Calculated properties

crystal & symmetry & method & result \\
\hline
Ca$_5$Sb$_2$Te$_2$ & Cmce & r²SCAN+rVV10 & square root of the per-axis mean-square displacement (MSD) of Ca at 298 K 0.113 Å; square root of the per-axis mean-square displacement (MSD) of Sb at 298 K 0.093 Å; square root of the per-axis mean-square displacement (MSD) of Te at 298 K 0.115 Å \\
Cs$_2$WS$_4$ (cesium tetrathiotungstate) & Pnma & r²SCAN+rVV10 & square root of the per-axis mean-square displacement (MSD) of Cs at 298 K 0.161 Å; square root of the per-axis mean-square displacement (MSD) of W at 298 K 0.126 Å; square root of the per-axis mean-square displacement (MSD) of S at 298 K 0.167 Å \\
Sc$_2$(CN$_2$)$_3$ (scandium carbodiimide) & R-3c & DFT (r2SCAN) & square root of the per-axis mean-square displacement (MSD) of Sc at 298 K 0.084 Å; square root of the per-axis mean-square displacement (MSD) of C at 298 K 0.094 Å; square root of the per-axis mean-square displacement (MSD) of N at 298 K 0.108 Å \\
AgInW$_2$O$_8$ (silver indium tungstate) & P2/c & DFT (r2SCAN) & square root of the per-axis mean-square displacement (MSD) of Ag at 298 K 0.114 Å; square root of the per-axis mean-square displacement (MSD) of In at 298 K 0.075 Å; square root of the per-axis mean-square displacement (MSD) of W at 298 K 0.069 Å; square root of the per-axis mean-square displacement (MSD) of O at 298 K 0.091 Å \\
K$_2$NaAlP$_2$ & Ibam & r²SCAN+rVV10 & square root of the per-axis mean-square displacement (MSD) of K at 298 K 0.144 Å; square root of the per-axis mean-square displacement (MSD) of Na at 298 K 0.126 Å; square root of the per-axis mean-square displacement (MSD) of Al at 298 K 0.097 Å; square root of the per-axis mean-square displacement (MSD) of P at 298 K 0.103 Å \\
Ba$_2$Cd$_2$Sb$_3$ & C2/m & r²SCAN+rVV10 & square root of the per-axis mean-square displacement (MSD) of Ba at 298 K 0.111 Å; square root of the per-axis mean-square displacement (MSD) of Cd at 298 K 0.125 Å; square root of the per-axis mean-square displacement (MSD) of Sb at 298 K 0.107 Å \\
BiInO$_3$ (bismuth indate) & Pnma & DFT (r2SCAN) & square root of the per-axis mean-square displacement (MSD) of Bi at 298 K 0.083 Å; square root of the per-axis mean-square displacement (MSD) of In at 298 K 0.068 Å; square root of the per-axis mean-square displacement (MSD) of O at 298 K 0.097 Å \\
CaB4O6F2 & P-1 & DFT (r2SCAN) & square root of the per-axis mean-square displacement (MSD) of Ca at 298 K 0.099 Å; square root of the per-axis mean-square displacement (MSD) of B at 298 K 0.099 Å; square root of the per-axis mean-square displacement (MSD) of O at 298 K 0.116 Å; square root of the per-axis mean-square displacement (MSD) of F at 298 K 0.152 Å \\
BaCaMg$_2$Si$_2$ & P-3m1 & DFT (r2SCAN) & square root of the per-axis mean-square displacement (MSD) of Ba at 298 K 0.112 Å; square root of the per-axis mean-square displacement (MSD) of Ca at 298 K 0.117 Å; square root of the per-axis mean-square displacement (MSD) of Mg at 298 K 0.129 Å; square root of the per-axis mean-square displacement (MSD) of Si at 298 K 0.102 Å \\
LaOBr (lanthanum oxybromide) & P4/nmm & DFT (r2SCAN) & square root of the per-axis mean-square displacement (MSD) of La at 298 K 0.086 Å; square root of the per-axis mean-square displacement (MSD) of O at 298 K 0.094 Å; square root of the per-axis mean-square displacement (MSD) of Br at 298 K 0.114 Å \\
Co5GaAl4 & P4/mmm & DFT (r2SCAN) & square root of the per-axis mean-square displacement (MSD) of Co at 298 K 0.059 Å; square root of the per-axis mean-square displacement (MSD) of Ga at 298 K 0.061 Å; square root of the per-axis mean-square displacement (MSD) of Al at 298 K 0.062 Å \\
Pb(SCN)2 & C2/c & r²SCAN+rVV10 & square root of the per-axis mean-square displacement (MSD) of Pb at 298 K 0.140 Å; square root of the per-axis mean-square displacement (MSD) of C at 298 K 0.136 Å; square root of the per-axis mean-square displacement (MSD) of N at 298 K 0.152 Å; square root of the per-axis mean-square displacement (MSD) of S at 298 K 0.171 Å \\
LaCu$_2$O$_4$ & I4$_1$/a & DFT (r2SCAN) & square root of the per-axis mean-square displacement (MSD) of La at 298 K 0.071 Å; square root of the per-axis mean-square displacement (MSD) of Cu at 298 K 0.071 Å; square root of the per-axis mean-square displacement (MSD) of O at 298 K 0.083 Å \\
CuSbF$_7$ & Imma & DFT (r2SCAN) & square root of the per-axis mean-square displacement (MSD) of Cu at 298 K 0.118 Å; square root of the per-axis mean-square displacement (MSD) of Sb at 298 K 0.138 Å; square root of the per-axis mean-square displacement (MSD) of F at 298 K 0.184 Å \\
CsAgTeS$_3$ & P2$_1$/c & r²SCAN+rVV10 & square root of the per-axis mean-square displacement (MSD) of Cs at 298 K 0.163 Å; square root of the per-axis mean-square displacement (MSD) of Ag at 298 K 0.165 Å; square root of the per-axis mean-square displacement (MSD) of Te at 298 K 0.125 Å; square root of the per-axis mean-square displacement (MSD) of S at 298 K 0.140 Å \\
CuBe$_2$GaTe$_4$ & I-42m & r²SCAN+rVV10 & square root of the per-axis mean-square displacement (MSD) of Cu at 298 K 0.111 Å; square root of the per-axis mean-square displacement (MSD) of Be at 298 K 0.108 Å; square root of the per-axis mean-square displacement (MSD) of Ga at 298 K 0.097 Å; square root of the per-axis mean-square displacement (MSD) of Te at 298 K 0.090 Å \\